First-principles data

We ran hybrid DFT (HSE06) on MgY2Se4 in C2 and found that its calculated band gap is 3.22 eV.
When MgAl2SiO6 in #146 is calculated with r2SCANh, the calculated band gap is 7.93 eV.
We ran DFT (r2SCAN) on Cd3Zn3S2Se4 in #8 and found that its calculated band gap is 1.50 eV.
We ran r2SCAN+rVV10 on Cd2HgS3 in #139 and found that its calculated band gap is 0.00 eV.